First-principles data

DFT (PBEsol) predicts that the (100) face of BaCuSeF (No. 129) (film thickness 4.2 Å) has an electron affinity of 2.7 eV.
r2SCAN meta-GGA predicts that the (100) face of SrSeO3 (No. 62) (film thickness 6.2 Å) has an electron affinity of 0.9 eV.
DFT (PBEsol) gives the (001) face of RbAuBr4 (No. 14) (film thickness 17.5 Å) an electron affinity of 5.2 eV.
r2SCAN meta-GGA predicts that the (010) face of ScNbO4 (No. 15) (film thickness 10.5 Å) (remark: doubtful: the cells may differ in a second way, such as a distortion that only some of them made, so their differences needn't come from the stated change) has an electron affinity of 3.1 eV.
DFT-LDA predicts that an atomically thin sheet of PtSSe (No. 164) (layer count 2) has an electron affinity of 5.3 eV.
DFT (PBEsol) gives the (11-20) face of GaAlNP (No. 156) (film thickness 5.2 Å) an electron affinity of 4.4 eV.
HSE06 hybrid DFT predicts that the (010) face of HgZn4SeTe4 (No. 8) (film thickness 4.3 Å) has an electron affinity of 3.0 eV.
HISS gives the (11-20) face of Sr2AsCl (No. 166) (film thickness 8.9 Å) an electron affinity of 2.3 eV.
MS1 gives Sb at the Se position (site 1 of 6) in a sheet of WMo4S4Se6 (substitution level 1/12) (remark: doubtful) an electron affinity of 5.5 eV.
WC predicts that a (010)-oriented slab of SiS2 (approximately 12 Å thick) has an electron affinity of 4.1 eV.
PBEsol+D3(BJ) predicts that the (010) surface of LaSbP2 (Cm) (7.9 Å film) has an electron affinity of 4.4 eV.
DFT-LDA gives the (010) face of Ag2SnSSe2 (No. 36) (film thickness 3.6 Å) an electron affinity of 4.4 eV.